[HISS] an O vacancy with added F near the interface of GeO2 on Ge(001), 0.4 Å into the amorphous GeO2 from interface 1 (remark: one site in one model; not checked against measurements): passivation energy E_pass vs. molecular F2 (EF = Ev + Eg/2 of Ge, exothermic if negative) = -3.80 eV, ΔE_pass (from HF, 1/2 H2 released, EF at Ge midgap, negative if exothermic) = -0.76 eV
[DFT-r2SCAN] α-quartz SiO2 (P3221), Ge on Si's site next to N on O's site, in its lowest form at each charge (remark: not checked against measurements): lowest eigenvalue of the elastic dipole tensor in charge state -1, with the Fermi level at the VBM (positive for lattice expansion) = -0.2 eV, intermediate principal double-force moment of the defect (elastic dipole, positive = expansive), charge -1, Fermi level at the top of the valence band = 0.8 eV, most positive principal value of the elastic dipole tensor for charge state -1, Fermi level pinned at the VBM (positive for an expansive defect) = 4.8 eV
[r2SCAN+rVV10 on rev-vdW-DF2 geometries] 4H-SiC(0001), with one OH on each top Si atom, ordered monolayer of the aminosilane C10H17NSi (O-H* + R-SiMe2(NMe2) → O-SiMe2R* + HNMe2, R = phenyl), 3.05 molecules per nm², 2 per cell (remark: not checked against measurements; on the hexagonally stacked one of this polytype's two terraces): ΔE_rxn per molecule (vs uncoated surface + gas, negative if favourable) = -0.11 eV
[DFT-HSE06] cubic indium phosphide (F-43m), Mo-for-In substitution (MoIn), most favourable atomic arrangement for each defect charge: isotropic elastic dipole in charge state +1 with the Fermi level at the VBM (positive for lattice expansion) = -3.2 eV
[r2SCAN+rVV10] a free-standing (001) film of 6 cation layers cut from antipolar orthorhombic (Pbca) HfO2, indexed on a 10.0 × 5.2 × 5.0 Å cell, bare, doped with 1 Al for Hf and 1 interstitial H per 52 Å² cell, dopants in the second cation layer (remark: this method missed its lab check; includes a lasting rearrangement of the host; includes a move of the H to the surface): E_seg (referenced to the film center, negative if favorable) = -1.788 eV per Al
[RPBE//rev-vdW-DF2] surface reaction HCOOH_ads → HCOO_ads + H_ads on Mo(110) with 1.7 × 10¹⁴ cm⁻² of preadsorbed (CH3)3CN, simulation cell of 1.75 nm² in the surface plane (remark: further bonds break past the saddle): intrinsic activation energy of the surface step, from the adsorbed reactant = 0.48 eV, reverse barrier referenced to the products adsorbed separately = 1.72 eV
[DD-PBE0 on HSE06 geometries] sapphire (alumina), Mo-for-Al substitution (MoAl), charge 0, spin 3/2, about C3 symmetry, nucleus: Mo with 6 O at 2.03 to 2.08 Å, part of the defect and with the most spin (remark: transition-metal guests' couplings missed their lab check; the orbital term is left out, and may be large): isotropic hyperfine coupling constant a_iso of ⁹⁵Mo = 102 MHz, molybdenum-95 axial hyperfine coupling b (A∥ = a + 2b) = -0.55 MHz
[RPBE on rescaled rev-vdW-DF2 geometries] Co_Ru defect 2.3 Å below the Ru(10-11) surface (remark: the same calculation in rev-vdW-DF2 missed its lab check on pure metals; its moment differs between functionals, so its structure may too; a lower magnetic state may have been missed): substitutional defect formation energy E_f (μ_Co from ferromagnetic bulk Co, μ_Ru from bulk Ru) = 0.44 eV
[HSE06 on r2SCAN geometries] amorphous Ga-Zn mixed oxide with a molar Ga-to-Zn ratio of 5:1, O atom (bonded to 2 Ga and 1 Zn; 2.69 Å from the defect) at an O vacancy holding one H (charge -1; as H on metal; the missing O was bonded to 2 Ga and 1 Zn; nearest metals Ga at 1.6 Å, Ga at 1.6 Å, Zn at 2.3 Å, Ga at 2.9 Å and Ga at 3.1 Å) (remark: such values missed their lab check; a learned potential made the glass; metals trap two of the electrons): ¹⁷O quadrupole coupling constant (C_Q) = 5.91 MHz
[rev-vdW-DF2] AlH(CH2CHCH2) surface species on a Ni2Al3(10-11) slab with aluminum termination: adsorbate net charge from Bader charge analysis = -1.56 e, work function shift on adsorption at 1 adsorbate per 1.21 nm² = 0.17 eV, upper end of the adsorbate's harmonic vibrational spectrum = 3018 cm-1
[DD-PBE0 on HSE06 geometries] wurtzite GaN (P63mc), interstitial Au, charge 0, spin 1/2, about C1 symmetry, nucleus: N with 3 Ga at 1.92 to 1.95 Å and 1 Au at 2.04 Å, 2.7 Å from the atom with the most spin: a_iso(¹⁴N) = 31.7 MHz, nitrogen-14 anisotropic hyperfine parameter (A∥ − a)/2 = 5.93 MHz, CQ(¹⁴N) = 1.50 MHz, atomic spin population (Voronoi partitioning) = 0.116 electrons
[a collision-limit estimate on r2SCAN-D4//PBE0-D3(BJ)] the gas-phase reaction Cu(nacnac)(PH3) → Cu(nacnac) + PH3, nacnac: N,N'-dimethyl-2,4-pentanediiminato (remark: not checked against measurements): log10 of the upper limit to the high-pressure-limit rate constant (s⁻¹) at 200 °C = 3.1, log10 of the upper limit to the high-pressure-limit rate constant (s⁻¹) at 300 °C = 5.6, log10 of the upper limit to the high-pressure-limit rate constant (s⁻¹) at 400 °C = 7.4
[DFT-r2SCAN] cubic MgZn7Se8 (F-43m), Bi-for-Se substitution (BiSe), ordered alloy, 16e site, 4 Zn neighbours at a mean 2.47 Å (remark: this charge state isn't settled): nearest-neighbour distance dNN of Bi (neighbour: Zn), charge +2 = 2.90 angstrom, magnitude of the Bi displacement from its lattice site for defect charge +2 = 0.03 angstrom
[DFT-r2SCAN] amorphous Ga-Zn mixed oxide with a molar Ga-to-Zn ratio of 1:5, O atom (bonded to 1 Ga and 3 Zn at 1.91 to 2.04 Å), quenched sample no. 4, free of defects (remark: such values missed their lab check; a learned potential made the glass): ¹⁷O quadrupole coupling constant (C_Q) = 1.45 MHz, electric-field-gradient (EFG) asymmetry η = 0.84
[RPBE//rev-vdW-DF2] decomposition of HCO* to CH* and O* on the Sc/Si-terminated (010) surface of ScSi indexed with c < a < b: intrinsic activation energy of the surface step, from the adsorbed reactant = 0.76 eV
[binary-encounter-Bethe (BEB) theory on G0W0 levels//ωB97X-D3(BJ)] gaseous ZnMe2(thf), name: dimethyl(tetrahydrofuran)zinc (remark: not checked against measurements): electron energy at the ionization cross section maximum = 80 eV
[r2SCAN on HSE06 geometries] zinc-blende gallium arsenide (F-43m), B–vacancy defect pair (BGa–VGa), charge -2, spin 1/2, about Cs symmetry, nucleus: As with 4 Ga at 2.45 to 2.48 Å, 3.97 Å from the atom with the most spin, mean of 2 alike: ⁷⁵As nuclear quadrupole coupling constant = 9.38 MHz, atomic spin population (Voronoi partitioning) = 0.043 electrons
[LAK on r2SCAN geometries] amorphous form of Ga2O3, O atom (bonded to 3 Ga; 2.84 Å from the defect) at an O vacancy holding one H (charge +1; as H on metal; the missing O was bonded to 3 Ga; nearest metals Ga at 1.9 Å, Ga at 2.2 Å, Ga at 2.2 Å, Ga at 3.2 Å and Ga at 3.4 Å) (remark: such values missed their lab check; a learned potential made the glass; the sign means little, as η is near 1): ¹⁷O quadrupole coupling constant (C_Q) = 4.37 MHz
[LAK on r2SCAN geometries] amorphous In-Zn oxide (In:Zn = 1:3), O atom (bonded to 2 In and 2 Zn; 2.75 Å from the defect) at an O vacancy holding one H (charge -1; as H on metal; the missing O was bonded to 3 In and 1 Zn; nearest metals In at 1.6 Å, In at 2.0 Å, Zn at 2.3 Å, In at 2.7 Å and In at 3.6 Å) (remark: such values missed their lab check; a learned potential made the glass; it may ionize in a larger cell; metals trap two of the electrons, and in HSE06 such forms are almost never as stable as charge +1): ¹⁷O quadrupole coupling constant (C_Q) = -1.96 MHz
[HSE06 on r2SCAN+rVV10 geometries] polar orthorhombic ZrO2 with Sn substituting for 6.25% of the cations, (001) film under +2% biaxial strain, one quasirandom Zr30Sn2O64 supercell, lowest of the unconstrained polarization-reversal paths found, 32 f.u. reversed: computed band gap Eg (at the transition state) = 5.43 eV
[ωB97X-D3(BJ)] protonolysis reaction Ta(CH3)3Cl2(g) + HI(g) → Ta(CH3)3ClI(g) + HCl(g): r(Ta–I) for the bond formed in the first product = 2.67 angstrom, Mayer bond index for the Ta-I bond formed in the first product = 1.14, q_Ta (Hirshfeld, product 1) = 0.65 e, length of the new hydrogen–chlorine bond in the second reaction product = 1.28 angstrom, Mayer bond order (MBO) of the newly formed H–Cl bond in the second product = 0.99
[ωB97M-V/SMD//B3LYP-D4 with no outer waters] aqueous conversion of [Mo(OH)4(H2O)2] and H4SiO4 into [Mo(H3SiO4)(OH)3(H2O)] with elimination of 2 H2O, ligand, in any protonation state: silicate (remark: not checked against measurements, and ωB97M-V/SMD's mean absolute error on binding constants is 9.3 log units): logarithm of the equilibrium constant (log_10 K) at 25 °C = 3.8, standard Gibbs free energy of reaction at 25 °C = -21.6 kJ/mol
[HISS + transition-state theory with r2SCAN prefactors] O interstitial in an amorphous In-Zn mixed oxide (In:Zn = 1:5 by moles of metal), mean value over the sites (remark: a learned potential made the glass; not checked against measurements; it may sooner change its charge at most sites; a lower hop is often missed): lg of the lowest-barrier O-O bond exchange rate to another O pair in s⁻¹, charge 0, at 100 °C = -9.7, lg of the lowest-barrier O-O bond exchange rate to another O pair in s⁻¹, charge 0, at 250 °C = -3.2, lg of the lowest-barrier O-O bond exchange rate to another O pair in s⁻¹, charge 0, at 400 °C = 0.5
[r2SCAN+rVV10] initially unpassivated, dimerized silicon (100) in the buckled p(2×2) structure, after adsorbing 1.7 nitrogen atoms per nm², reaction 1/2 N2(g) → N(surface), lateral cell area of 1.18 nm² (remark: this method missed its lab check on metals; a rebuilt layer, which a real surface needn't reach): average reaction energy from zero to this coverage = -1.27 eV
[PBEsol ΔSCF on r2SCAN+rVV10 geometries] clean anatase TiO2(101), C atom (bonded to 2 O and C) of intact adsorbed acetic acid, at a coverage of 0.86/nm² (remark: less sure, as electrons probably drifted into a level that the hole pulls down): BE(C 1s) relative to E_vac of the surface prior to adsorption (single-line experimental calibration) = 294.69 eV
[rev-vdW-DF2] the reaction Ta(NH2)Cp(CO)2* → TaCp(NH)(CO)2* + H* on N-terminated ε-TaN(10-11) (remark: this method puts whole depositions too far uphill): reaction energy for separately adsorbed reactants and products = -1.16 eV
[DFT-HSE06] C interstitial near the SiO2/4H-SiC(11-20) interface, 0.7 Å deep in a-SiO2 from interface 2, 1 C + 1 O bonded in charge state +2, 1 O + 2 Si bonded in charge state -2 (remark: one site in one model; a metastable level; includes a wider rearrangement of the stack; this method missed its lab check): Fermi level above the 4H-SiC VBM at which charge states +2 and +1 have equal formation energy = 1.72 eV, +2/+1 ionization level below the CBM of 4H-SiC = 1.41 eV, (+2/+1) charge transition level above the VBM of amorphous SiO2 = 3.84 eV, energy from the +2/+1 transition level up to the amorphous SiO2 CBM = 3.63 eV, Fermi level above the 4H-SiC VBM at which charge states +1 and 0 have equal formation energy = 0.34 eV, +1/0 ionization level below the CBM of 4H-SiC = 2.80 eV
[harmonic transition-state theory on optB88-vdW//rev-vdW-DF2] the reaction Al(CH3)2Cl* → Al(CH3)Cl* + CH3* on Al/Ni-terminated NiAl(110) precovered with 3.2 CH2CHCH2 per nm², 0.94 nm² cell (remark: the same calculation in rev-vdW-DF2 missed its lab check on clean surfaces' barriers; the barrier may be too high, as the path starts above the reactants' lowest state; the saddle has no imaginary mode on a rigid slab; may be too fast, as any rise to the separated fragments isn't counted): log10(k1/s⁻¹), forward step, T = 200 °C = 4.7, log10(k1/s⁻¹), forward step, T = 300 °C = 6.0, log10(k1/s⁻¹), forward step, T = 400 °C = 6.9, log10 γ (reaction probability per gas-phase collision with the surface, no blocking by the layer, 300 °C) = -3.4
[DFT-r2SCAN] hafnon (hafnium silicate), Bi-for-Hf substitution (BiHf), overall spin moment 1 μB when the defect charge is 0, 0 μB when it is -1 (remark: this method missed its lab check): E(0/-) - E_VBM = 1.41 eV, E_CBM - E(0/-) = 4.59 eV
[r2SCAN+rVV10//rev-vdW-DF2] reaction Ru(Me-amd)2(CO)2* → Ru(Me-amd)(CO)2* + Me-amd* on Al-terminated RuAl(100) precovered with 2.5 CH3 per nm², 1.61 nm² cell, Me-amd: N,N'-dimethylacetamidinate (remark: the same calculation in rev-vdW-DF2 missed its lab check on clean surfaces' barriers; the barrier may be far too high, as the path may not begin at the reactant's lowest pose; the clean surface was searched harder than the layer; DFT didn't follow the whole path; the clean surface's value is doubtful; it binds differently on the clean surface): ΔΔE_TS (covered − clean, each vs. gas phase) = -0.77 eV
[r2SCAN on r2SCAN+rVV10 geometries] hydrogenated amorphous silicon carbide (SiC:H) with 42% H (modelled as Si40C44H60), reaction Si-H + HBr → Si-Br + H2 of one molecule with one Si-H bond, at one 1.48 Å bond picked as typical, with the attacked Si bonded to 1 H, 1 C and 2 Si, and the leaving H to 1 Si (remark: not checked against measurements; the glass is a bond-switching model; other bonds change too; the molecule is no longer intact at the start; includes a lasting rearrangement of the glass): reactant complex energy with respect to the isolated molecule and the empty glass = 0.14 eV
[PBEsol on r2SCAN geometries] ZrC (Fm-3m), Nb migration by the vacancy mechanism, on Zr's site, paired with a vacancy of Zr (remark: not checked against measurements): Eb(solute–vacancy), with Eb > 0 for attraction = 0.22 eV